According to DFT-r2SCAN, Co4NiGa [P-6] has a ΔE_f of 0.0 eV atom⁻¹.
According to DFT-r2SCAN, lithium chromium titanate [Imma] has a ΔE_f of -2.8 eV atom⁻¹.
At the DFT-r2SCAN level, Cu3FeSnS5 [C222] shows a mass per unit volume of 4.55 g cm⁻³, a decomposition energy (negative if stable) of 17 meV/atom and an atomisation energy per atom of 3.90 eV atom⁻¹.
According to HSE06 with spin-orbit coupling, ordered Hf2Ta0.5Nb1.5O9 [P1] has a difference between the direct and fundamental band gaps (HSE06+SOC) of 0.23 eV and a SOC-induced band gap narrowing (HSE06) of 0.00 eV.
At the r2SCAN+U level, Ni3Mn5O12 [R3] shows a net magnetization of 0.6 μB/atom.
According to DFT-PBE, Eu3O3Br2 [P4/nmm] has a mean atomic volume of 22 A^3/atom.
Measurements on ZrO2 (P21/c) find a formation enthalpy of -258.1 kcal/mol, or -3.731 eV/atom (monoclinic). At the DFT-r2SCAN level, monoclinic zirconium oxide shows a ΔE_f of -3.7 eV atom⁻¹.
As measured, CaSi2 (C12, R-3m) has a formation enthalpy of -151 kJ/mol (298 K). At the DFT-r2SCAN level, 3R-calcium disilicide [R-3m] shows a ΔE_f of -0.4 eV atom⁻¹.